Computed values

Compound & Symmetry & Functional & Result & lab value \\
\hline
BiOAt & P4/nmm & r²SCAN+rVV10 shifted to the HSE06 gap & refractive index at 589 nm (across c) 3.42; refractive index at 589 nm (along c) 2.94 & - \\
RbLuPo2 & R-3m & r²SCAN shifted to the HSE06 gap+SOC & refractive index at 589 nm (across c) 4.16; refractive index at 589 nm (along c) 3.21 & - \\
BiAsSe$_3$ & R3m & r²SCAN+rVV10 shifted to the HSE06 gap & refractive index at 589 nm (across c) 6.64; refractive index at 589 nm (along c) 5.65 & - \\
K$_3$GaO$_3$ & C2/m & r²SCAN shifted to the HSE06 gap & refractive index at 589 nm (at 39° from a) 1.66; refractive index at 589 nm (along b) 1.69; refractive index at 589 nm (at 51° from c) 1.70 & - \\
LiBi3O4Br2 & Amm2 & r²SCAN shifted to the HSE06 gap & refractive index at 589 nm (along a) 2.38; refractive index at 589 nm (along b) 2.39; refractive index at 589 nm (along c) 2.25 & - \\
K$_7$Cu$_3$O$_8$ & P$\bar{1}$ & r²SCAN shifted to the HSE06 gap & refractive index at 589 nm (at 44° from a) 1.66; refractive index at 589 nm (at 28° from b) 2.02; refractive index at 589 nm (at 46° from a) 2.42 & - \\
CaCO$_3$ (calcium carbonate) & Pnma & r²SCAN shifted to the HSE06 gap & refractive index at 589 nm (along a) 1.56; refractive index at 589 nm (along b) 1.68; refractive index at 589 nm (along c) 1.63 & refractive index = 1.62 (aragonite type, average over the principal directions), refractive index = 1.632 (aragonite, at 589 nm, mean of principal indices) \\
RbTl$_2$Br$_4$ & P2/m & r²SCAN+rVV10 shifted to the HSE06 gap & refractive index at 589 nm (along b) 1.82; refractive index at 589 nm (at 54° from c) 2.08; refractive index at 589 nm (at 35° from a) 2.14 & - \\
Rb$_2$Li$_2$RhO$_4$ & C2/m & r²SCAN shifted to the HSE06 gap & refractive index at 589 nm (at 13° from b) 1.54; refractive index at 589 nm (at 7° from c) 1.98; refractive index at 589 nm (at 23° from a) 2.37 & - \\
Cu$_4$HfSe$_4$ & I$\bar{4}$2m & r²SCAN shifted to the HSE06 gap & refractive index at 589 nm (across c) 3.01; refractive index at 589 nm (along c) 3.02 & - \\
RbK2LiPb4 & Cmcm & r²SCAN shifted to the HSE06 gap+SOC & refractive index at 589 nm (along a) 2.65; refractive index at 589 nm (along b) 3.52; refractive index at 589 nm (along c) 3.01 & - \\
Sr$_2$ZrVO$_6$ & P2$_1$/c & r²SCAN+U shifted to the HSE06 gap & refractive index at 589 nm (at 5° from a) 2.27; refractive index at 589 nm (along b) 2.29; refractive index at 589 nm (nearly perpendicular to the ab plane) 2.33 & - \\